First-principles data

When orthorhombic InAlN2 (indium aluminum nitride) in Pna21 is calculated with AM05 (remark: doubtful: it includes the strain energy of another functional's geometry), the formation energy is -0.78 eV/atom.
When a sheet of monoclinic Mo2S2SeTe in Cm (1 layer) is calculated with MACE-MPA-0+D3(BJ) (machine-learned potential), the formation energy is -0.60 eV/atom.
When rhombohedral CaNbO3 (calcium niobium oxide) in R3c is calculated with MACE-MPA-0 (machine-learned potential), the formation energy is -2.90 eV/atom.
When monoclinic Ga3Al2N2Sb3 in Cm is calculated with GGA-PBEsol, the formation energy is -0.13 eV/atom.
When FeCoNi2 in Pm is calculated with r2SCAN+rVV10 (remark: doubtful: it includes the strain energy of another functional's geometry), the formation energy is -0.05 eV/atom.
When Ta2Mo3 in R-3m is calculated with optB86b-vdW (remark: doubtful: it includes the strain energy of another functional's geometry), the formation energy is -0.17 eV/atom.
We ran HSE on Ga2S5 in I4/m and found that its formation energy is -0.35 eV/atom.
We ran r2SCAN+D4 on orthorhombic Ba6Au3Sb2As in Immm and found that its formation energy is -1.11 eV/atom.
We ran PET-OMat-S (machine-learned potential) on hexagonal MgCu3Ga2 intermetallic in P63/mmc and found that its formation energy is -0.13 eV/atom.
When Mg3SnSSe3 in Cm is calculated with optB86b-vdW (remark: doubtful: it includes the strain energy of another functional's geometry), the formation energy is -1.12 eV/atom.
When YSc5P6 in C2/m is calculated with HSE (remark: doubtful: it includes the strain energy of another functional's geometry), the formation energy is -1.70 eV/atom.
When monoclinic GaAl4P2Sb3 in Cm is calculated with r²SCAN, the formation energy is -0.40 eV/atom.
When trigonal Mg2MnI6 (magnesium manganese iodide) in P-31m is calculated with LAK (remark: doubtful: it includes the strain energy of another functional's geometry), the formation energy is -1.23 eV/atom.
When tetragonal Nb2Ir2In intermetallic in P4/mbm is calculated with DFT-LDA (remark: doubtful: it includes the strain energy of another functional's geometry), the formation energy is -0.40 eV/atom.
We ran DFT-LDA on Ta3Al2 in P4/mbm (remark: doubtful: it includes the strain energy of another functional's geometry) and found that its formation energy is -0.19 eV/atom.
We ran optB88-vdW on rhombohedral Zr2Ta3C5 (zirconium tantalum carbide) in R-3m (remark: doubtful: it includes the strain energy of another functional's geometry) and found that its formation energy is -0.91 eV/atom.
We ran GGA-PBEsol on ilmenite-type ZnTiO3 and found that its formation energy is -2.46 eV/atom. Experimentally, it has a formation enthalpy of -309.1 kcal/mol (298 K).
We ran DFT-LDA on BaSrLa2Cu2S6 in Amm2 (remark: doubtful: it includes the strain energy of another functional's geometry) and found that its formation energy is -1.82 eV/atom.
We ran vdW-DF2 on monoclinic AuAg6Zn2 intermetallic in C2/m (remark: doubtful: it includes the strain energy of another functional's geometry) and found that its formation energy is 0.07 eV/atom.
When monoclinic CsCuCdSeS in C2/m is calculated with GGA-PBEsol, the formation energy is -0.69 eV/atom.
When YAu8Al2 in C2/m is calculated with SG4 (remark: doubtful: it includes the strain energy of another functional's geometry), the formation energy is -0.41 eV/atom.
When cubic RbK2P (rubidium potassium phosphide) in Fm-3m is calculated with GGA-PBEsol, the formation energy is -0.18 eV/atom.
When tetragonal Ti2Co2Pd intermetallic in P4/mbm is calculated with r²SCAN, the formation energy is -0.32 eV/atom.
We ran r²SCAN on tetragonal Zr2TaNbNi4Ge8 in I4mm and found that its formation energy is -0.45 eV/atom.